DFT results

Formula & System & Theory & Electron affinity [eV] & expt. \\
\hline
wurtzite CdS & (10$\bar{1}$0) face, d$_{slab}$ = 14.3 Å & LDA & 4.95 & CdS (P63mc): electron affinity 4.5 eV (approximate value) \\